Computed values

Calculations on the (100) surface of Zn3Sb2 in P-1 (8.4 Å film) with DFT-PBEsol yield an electron affinity of 3.9 eV.

Calculations on an isolated sheet of NbOBr<sub>2</sub> with DFT-HSE06 yield an electron affinity of 4.4 eV.

Calculations on the (110) zinc-blende ZnTe surface (12.8 Å thin film) with DFT-r2SCAN yield an electron affinity of 3.3 eV. In the lab, ZnTe (cubic, F-43m) shows an electron affinity of 3.53 eV (298 K).

Calculations on an isolated sheet of LaAt<sub>3</sub> in Cmcm (1 monolayer) with DFT (LDA) yield an electron affinity of 3.9 eV.

With MS-PBEl, we obtain for the (0001) Bi<sub>2</sub>Se<sub>3</sub> surface in R-3c (6.5 Å thin film) an electron affinity of 3.8 eV.

With DFT-PBEsol, we obtain for a slab cut parallel to the (001) plane of BiCuO<sub>3</sub> (around 13 Å in thickness, indices relative to the ordered structure's axes, outermost Bi exchanged for As) an electron affinity of 5.9 eV.

Calculations on the (0001) Bi<sub>2</sub>Mg<sub>3</sub> surface in R-3c (11.5 Å thin film) with r2SCAN-L yield an electron affinity of 4.4 eV.

With DFT (LDA), we obtain for the (010) surface of CdHg2Se3 in Cc (6.5 Å film) an electron affinity of 4.4 eV.

Calculations on a sheet of W3Mo2S6Se4 in Cm (1 layer) with rev-vdW-DF2 yield an electron affinity of 4.1 eV.

Calculations on a sheet of Hf4ZrS8Te2 in C2/m (2 layers) with vdW-DF2 yield an electron affinity of 5.1 eV.

Calculations on the (001) LiKO surface in Cmce (12.8 Å thin film) with r2SCAN+D3(BJ)-ATM yield an electron affinity of 1.8 eV.

With optB88-vdW, we obtain for an isolated sheet of ZrHfS<sub>2</sub>Se<sub>2</sub> in C2/m (1 monolayer) an electron affinity of 5.4 eV.

With MVS, we obtain for a sheet of CrI3 in R-3 (1 layer) an electron affinity of 5.2 eV.

With DFT-r2SCAN, we obtain for CaH4Pt(1 0 0) in Immm, no. 71 (5.8 Å film) an electron affinity of 3.4 eV.

Calculations on the (010) Al<sub>3</sub>InP<sub>4</sub> surface in Cm (9.8 Å thin film) with r2SCAN+D4 yield an electron affinity of 3.8 eV.

Calculations on the (11-20) InCuS<sub>2</sub> surface in R3m (5.8 Å thin film) with r2SCAN+D4 yield an electron affinity of 4.5 eV. When InCuS2 (chalcopyrite, I-42d) is measured, the electron affinity is 4.04 eV.